r²SCAN+rVV10 run on FrRbTl2Cl8 (I-4) finished: average QTAIM atomic volume of Fr = 41.0 Å^3, average QTAIM atomic volume of Rb = 28.1 Å^3, average QTAIM atomic volume of Tl = 20.9 Å^3, average QTAIM atomic volume of Cl = 34.7 Å^3
r2SCAN run on monoclinic Pd3AuZn6 intermetallic (P21/m, #11) finished: average QTAIM atomic volume of Pd = 17.1 Å^3, average QTAIM atomic volume of Au = 19.5 Å^3, average QTAIM atomic volume of Zn = 12.1 Å^3
r2SCAN run on orthorhombic Ti5Si2Te2 (Cmce, #64) finished: average QTAIM atomic volume of Ti = 11.4 Å^3, average QTAIM atomic volume of Si = 20.9 Å^3, average QTAIM atomic volume of Te = 30.1 Å^3
r2SCAN run on rhombohedral RbSbS2O8 (R32, #155) finished: average QTAIM atomic volume of Rb = 26.5 Å^3, average QTAIM atomic volume of Sb = 16.4 Å^3, average QTAIM atomic volume of S = 3.6 Å^3, average QTAIM atomic volume of O = 16.5 Å^3
r2SCAN run on hexagonal Al3PtRhNiZr3 (P-6, #174) finished: average QTAIM atomic volume of Zr = 13.9 Å^3, average QTAIM atomic volume of Ni = 24.8 Å^3, average QTAIM atomic volume of Rh = 25.6 Å^3, average QTAIM atomic volume of Pt = 28.7 Å^3, average QTAIM atomic volume of Al = 10.5 Å^3
r2SCAN run on monoclinic HfTi5N5 (hafnium titanium nitride) (C2/m, #12) finished: average QTAIM atomic volume of Hf = 10.0 Å^3, average QTAIM atomic volume of Ti = 10.1 Å^3, average QTAIM atomic volume of N = 11.6 Å^3
r2SCAN run on Ba2Pd6AuSi (C2/m) finished: average QTAIM atomic volume of Ba = 26.0 Å^3, average QTAIM atomic volume of Pd = 21.3 Å^3, average QTAIM atomic volume of Au = 25.3 Å^3, average QTAIM atomic volume of Si = 12.5 Å^3
r2SCAN run on cation-ordered rocksalt NbLi3O4 finished: average QTAIM atomic volume of Li = 2.9 Å^3, average QTAIM atomic volume of Nb = 9.0 Å^3, average QTAIM atomic volume of O = 14.1 Å^3